With PBEsol, we obtain for MnP-type vanadium monosulfide (biaxial ε∥ = -1%, (001) plane) a density of states within about 0.2 eV of the Fermi level of 0.899 states/eV per atom, an energy relative to the unstrained cell of 2.359 meV/atom and a mean in-plane stress, positive in tension of -2.914 GPa.
With r2SCAN, we obtain for La3ScSe4O4 in C2 (remark: doubtful: the cell and its end members may not have kept one structure) an energy of mixing from ScSeO and LaSeO in the Cmce structure of 26.09 meV/atom.